Compound	Case	Theory	Remark	Bader charge of the attacked In [e]	Bader charge of the leaving O [e]	Bader charge of the molecule's N [e]	Bader charge of the transferred H [e]
a-In2O3	reaction In-O + NH3 → In-NH2 + H-O of one molecule with one In-O bond, at one 2.21 Å bond picked for a low transition state, with the attacked In bonded to 5 O, and the leaving O to 4 In at angles of 86°, 94° and 146° to the bond, at the transition state	r²SCAN+rVV10	a learned potential made the glass; other bonds change too	1.86	-1.33	-1.34	0.64